First-principles data

| compound | case | functional | remark | mean H-Ga ICOHP for added H bonded to 1 Ga [eV] | mean hydrogen–gallium bond order (ICOBI) for added hydrogen bound to 1 Ga |
|---|---|---|---|---|---|
| H-adsorbed GaAs(110) (θ = 8.9 H/nm², initially adsorbate-free surface) | 1.35 nm² supercell | r2SCAN+rVV10 | from a provisional projection | -5.87 | 0.91 |